Fe2CdSb2P6O24 (R-3) was studied in DFT-LDA, where its formation enthalpy equals -2.03 eV atom⁻¹.
Within GGA-PBE, a (110) thin film of Mo (about 9 Å thick, with W for the outermost Mo) is found to have an electron work function of 4.83 eV.
Zn2MgO3(010) surface (Imm2) (14.5 Å film) was studied in GGA-PBE, where its EA equals 4.65 eV.
Within GGA-PBEsol, HgCd3STe2Se (Cm) is found to have a bulk elastic modulus of 47 GPa.
The neutral In vacancy (V(In)) (site 1 of 2) in GaIn2YO6 (R3) (40-atom cell) was studied in GGA-PBE, where its calculated widest band gap in the vicinity of the Fermi level equals 1.703 eV and its calculated occupied-unoccupied gap equals 0.071 eV.
Within PBE+D3(BJ), a sheet of WSSe (P-3m1) (4 layers) is found to have an energy of cleavage of 0.63 J/m2.
Within PET-MAD-S 1.6 (machine-learned potential), Li4NF (I4_1/a) is found to have a C11 of 100.0 GPa, a C12 of 43.06 GPa, a C13 of 22.15 GPa, a C33 of 123.5 GPa and a C44 of 34.48 GPa.
half-Heusler MnNiSb(110) surface (8.4 Å film) was studied in SevenNet-l3i5 (machine-learned potential), where its surface energy per unit area equals 1.21 J/m2.
ordered Sc0.6Al0.4N(100) surface (C2/m) (13.2 Å film) was studied in GGA-PBEsol, where its surface energy per unit area equals 3.10 J/m2.
Ni2PtCo3Fe2 (R3m) was studied in GGA-PBE (remark: doubtful: the cell and its end members may not have kept one structure), where its energy of mixing ΔE_mix (reference states: FeCo2Ni and FePt2Ni, both in space group R3m) equals 44.06 meV per atom.
Within B3LYP, the (100) surface of Sr2ZrTiO6 (I4/m) (8.4 Å film) is found to have a VBM depth below vacuum of 7.13 eV.
Within r²SCAN+rVV10, the (10-10) surface of Re3Co (P63/mmc) (9.2 Å film) is found to have an electronic density of states near the Fermi level (within about 0.2 eV) of 0.827 states/eV per atom.
A two-dimensional (2D) nanosheet of VHfTe4 (P2/m) (1 layer) was studied in DFT-LDA, where its magnetic moment per atom equals 0.22 μB per atom.
A neutral Mo-on-S antisite in MoSSe (P-6m2) (under +2% of biaxial strain in the (0001) plane, 24-atom cell) was studied in rev-vdW-DF2, where its average nearest-neighbor outward relaxation at the defect site equals -0.060 Å and its largest displacement magnitude among host-lattice atoms equals 0.093 Å.
Within GGA-PBEsol, a neutral Si-on-Ni antisite defect (Si(Ni)) in fluorite-type NiSi2 (24-atom cell, Ni-rich) is found to have an energy of formation of 3.68 eV.
Within GGA-PBE, HfTi2N3 (I4/mmm) is found to have an electronic density of states near the Fermi level (within about 0.2 eV) of 0.367 states/eV per atom.
Within HSE06@PBE, the (0001) surface plane of akimotoite (MgSiO3) (R-3) (13.7 Å film) is found to have an EA of 0.88 eV.
Within GGA-PBE, 4H hexagonal Ag(0001) surface (7.2 Å film) is found to have a mean NN distance of 2.917 Å, a slab thickness between the outermost nuclei of 4.779 Å and a shortest nearest-neighbor distance of 2.917 Å.
Within rVV10, the neutral Ge self-interstitial (Ge(i)) in Ga3TlGe4Te4 (P1) (24-atom cell) is found to have a largest displacement magnitude among host-lattice atoms of 0.334 Å.
The (100) surface of Cd5SSe4 (Imm2) (4.3 Å film) was studied in r2SCAN meta-GGA, where its surface energy per unit area equals 0.32 J/m2.
Within r2SCAN meta-GGA, RuTa(11-20) surface (R-3m) (8.7 Å film) is found to have an electron work function of 3.99 eV.
A Ge-for-B substitution (Ge(B)) in AlBSb2 (R3m) (1 in 7) was studied in revTPSS, where its electronic density of states near the Fermi level (within about 0.4 eV) equals 0.131 states/eV per atom.
Within HSE06 hybrid DFT, a neutral Te vacancy in HgTe (P3221) (under +2.25% of biaxial strain in the (0001) plane, 24-atom cell) is found to have a calculated widest band gap in the vicinity of the Fermi level of 1.221 eV and a calculated occupied-unoccupied gap of 1.221 eV. Experimentally, undoped HgTe (phase not stated) has a band gap of 0.0 eV (zero-gap material).
Within CHGNet 0.3.0 (machine-learned potential), anatase HfO2(100) surface (I4_1/amd) (4.0 Å film) is found to have a surface energy per unit area of 0.80 J/m2.
Within GGA-PBE, a two-dimensional (2D) nanosheet of ordered W0.5Mo0.5O2 (Cm) (5 layers) is found to have a VBM depth below vacuum of 6.33 eV.
Within GGA-PBEsol, a Ti-for-vanadium substitution (Ti(V)) in Mo3VN4 (P-3m1) (1 in 4) is found to have a lattice constant a of 2.816 Å, a c lattice constant of 11.09 Å, a mean distance between the dopant and its 6 nearest neighbours of 2.116 Å and a ΔV_atom/V_atom of 0.574 %.
Within GGA-PBEsol, a (001) thin film of AuHf2 (about 12 Å thick) is found to have a lattice constant a of 3.206 Å, a mean NN distance of 2.912 Å and a thickness t measured between outermost atomic centres of 9.331 Å.
Within GGA-PBE, pyrite-type CuS2(001) surface (11.5 Å film) is found to have an electronic density of states near the Fermi level (within about 0.2 eV) of 0.432 states/eV per atom.
Ta3MnLiNaO8 (R3m) was studied in PET-OMat-S (machine-learned potential), where its V/N equals 12.5 A^3/atom.
A two-dimensional (2D) nanosheet of Tl2O (R-3m) (2 layers) was studied in rev-vdW-DF2, where its EA equals 4.19 eV.
GaAgO2(11-20) surface (P3m1) (4.6 Å film) was studied in DFT-LDA, where its EA equals 5.26 eV.
Within r2SCAN meta-GGA, a P-for-S substitution (P(S)) (8-fold site) in Cu4RbS3 (P4/mmm) (1 in 12) is found to have an electronic density of states near the Fermi level (within about 0.4 eV) of 0.404 states/eV per atom.